At the PET-MAD-S 1.6 (machine-learned potential) level, tetragonal ZrHfSi2O8 (I-4m2, #119) (uniaxial strain ∥ [100]: +2.4%, transverse dimensions constant) shows an energy relative to the unstrained cell of 7.554 meV/atom and a uniaxial stress, positive in tension of 8.864 GPa. At the MACE-MPA-0+D3(BJ) (machine-learned potential) level, monoclinic SnNa4O3 (Cc, #9) (-2.4% equibiaxial strain in (100)) shows an energy relative to the unstrained cell of 4.603 meV/atom and a mean in-plane stress, positive in tension of -1.948 GPa. According to rigid-ion Morse (force field), tetragonal SnTiSr2O6 (I4/m, #87) (uniaxial strain ∥ [001]: +3%, transverse dimensions constant) (remark: doubtful) has an energy relative to the unstrained cell of 8.486 meV/atom and a uniaxial stress, positive in tension of 6.730 GPa. According to MACE-MPA-0 (machine-learned potential), trigonal ZnHgSe2 (P3m1, #156) (-0.8% equibiaxial strain in (10-10)) has an energy relative to the unstrained cell of 0.813 meV/atom and a mean in-plane stress, positive in tension of -0.599 GPa. According to DFT (PBE), trigonal TaScS2 (P-3m1, #164) (biaxially strained by +4.5% in the (11-20) plane, cell otherwise fixed) has an energy relative to the unstrained cell of 60.35 meV/atom and a mean in-plane stress, positive in tension of 12.16 GPa. According to PET-MAD-S 1.6 (machine-learned potential), monoclinic NbTaSb2O10 (Pm, #6) (+2.4% equibiaxial strain in (001)) has an energy relative to the unstrained cell of 17.97 meV/atom and a mean in-plane stress, positive in tension of 8.725 GPa. According to SevenNet-0 (machine-learned potential), trigonal AgNa2I3 (P-3m1, #164) (biaxially strained by +1.6% in the (0001) plane, cell otherwise fixed) has an energy relative to the unstrained cell of 2.035 meV/atom and a mean in-plane stress, positive in tension of 0.625 GPa. At the PET-MAD-S 1.6 (machine-learned potential) level, KLiHI (P4mm) (+1.5% biaxial strain in the (100) plane) shows an energy relative to the unstrained cell of 1.585 meV/atom and a mean in-plane stress, positive in tension of 0.578 GPa. At the r2SCAN meta-GGA level, triclinic Si9Ge3N16 (P1, #1) (-1.5% equibiaxial strain in (100)) shows an energy relative to the unstrained cell of 7.319 meV/atom and a mean in-plane stress, positive in tension of -7.243 GPa. At the r2SCAN meta-GGA level, ZrBeSi (P63/mmc) (-0.75% biaxial strain in the (10-10) plane) shows an energy relative to the unstrained cell of 1.567 meV/atom and a mean in-plane stress, positive in tension of -2.398 GPa. According to PET-OMat-S (machine-learned potential), cubic TaAgO3 (+1.5% equibiaxial strain in (001)) has an energy relative to the unstrained cell of 7.767 meV/atom and a mean in-plane stress, positive in tension of 6.290 GPa. At the Stillinger-Weber (force field) level, trigonal Zn2SSe (P3m1, #156) (under uniaxial strain of +1% in the [0001] direction) shows an energy relative to the unstrained cell of 0.618 meV/atom and a uniaxial stress, positive in tension of 0.912 GPa. At the PET-OMat-S (machine-learned potential) level, CoNiCu2 (P3m1) (-1% biaxial strain in the (0001) plane) shows an energy relative to the unstrained cell of 2.531 meV/atom and a mean in-plane stress, positive in tension of -3.702 GPa. According to SevenNet-0 (machine-learned potential), orthorhombic SiC (Pmm2, #25) (biaxially strained by +4.5% in the (100) plane, cell otherwise fixed) (remark: doubtful: it relaxed to a cell whose proportions differ from the given one's by over 8%) has an energy relative to the unstrained cell of 42.65 meV/atom and a mean in-plane stress, positive in tension of 13.51 GPa. According to r2SCAN meta-GGA, Li2N2S3O3 (C2) (+2% uniaxial strain along [100]) has an energy relative to the unstrained cell of 0.697 meV/atom and a uniaxial stress, positive in tension of 0.740 GPa. At the PBE+D3(BJ) level, monoclinic As4S3Se3 (Cm, #8) (-2.25% equibiaxial strain in (100)) shows an energy relative to the unstrained cell of 8.302 meV/atom and a mean in-plane stress, positive in tension of -2.605 GPa.